B3LYP-D4/C-PCM with 12 explicit outer waters gives aqueous [Ti(C7H4O3)(OH)2(H2O)2] (octahedral, singlet, ligand bound by 1 carboxyl O and 1 phenolic O; ligand, in any protonation state: salicylate) a mean bond length from Ti to the ligand's phenolic O of 1.946 Å, a mean bond length from Ti to the ligand's carboxyl O of 1.954 Å, a mean bond length from Ti to hydroxide of 1.832 Å, a mean bond length from Ti to water of 2.185 Å, a number of hydrogen bonds donated to the outer waters of 6 and a number of hydrogen bonds accepted from the outer waters of 4.